First-principles data

Ru2Ca2Ge2C [C2/m] by r2SCAN -> average net Bader charge per Ca atom 1.42 e, average net Bader charge per Ru atom -0.39 e, average net Bader charge per Ge atom -0.51 e, average net Bader charge per C atom -1.02 e
Pt6Rh2Nb [C2/m] by r2SCAN -> theoretical electronic band gap 0.0 eV
Na3ScNp2Se6 [C2/m] by r2SCAN+rVV10 -> hole effective mass along [010] 0.57 m_e, hole eff. mass (a direction) 0.61 m_e, mh* (⊥ ab plane) 12 m_e
In7Ga [Fm-3m] by r2SCAN -> average Bader volume of In 25.5 Å^3, average Bader volume of Ga 23.4 Å^3
AcSbO2Se [Cmcm] by r2SCAN -> E above hull 0.0 meV/atom, E_coh 5.12 eV atom⁻¹, density ρ 7.71 g/cm³, DFT+SOC formation energy -2.254 eV atom⁻¹
Ga2CuSc [Cmcm] by r2SCAN -> cell volume per atom 16 Å³/atom
RuSc3Na4O8 [R-3m] by r2SCAN -> largest spin magnetic moment in an atom-centered sphere 0.66 Bohr magnetons
SrAgMnCl6 [P-31c] by r2SCAN+U+rVV10 -> nearest-neighbour bond length d(Mn–Cl) 2.46 Å, nearest-neighbour bond length d(Ag–Cl) 2.66 Å, nearest-neighbour bond length d(Sr–Cl) 2.88 Å
Ba2P2TeO9 [P-1] by HSE06 -> theoretical electronic band gap 5.2 eV
Tl2SeI2Br4 [I4/m] by r2SCAN+rVV10 -> electron band mass 0.50 m_e
Pt5CrSb [P4/mmm] by r2SCAN -> nearest-neighbour bond length d(Pt–Sb) 2.70 Å, nearest-neighbour bond length d(Cr–Pt) 2.77 Å
CoSrF4 [I4/mcm] by r2SCAN+U -> hole eff. mass (ab plane) 22 m_e